Calculated properties

A substitutional Ca impurity at the Sc site in ScAl7N8 (space group Cm, no. 8) (an ordered alloy) was studied in DD-RSH-CAM, where its distance from the Ca atom to its nearest neighbour, N (charge -1) equals 2.17 Å and its displacement of the Ca atom from the lattice site (charge -1) equals 0.02 Å.